Calculated properties

We ran DFT (r2SCAN) on rubidium replacing potassium in K2SrCd2O4 (space group No. 12) (substituted fraction x = 1/6) and found that its substitution energy is 0.16 eV.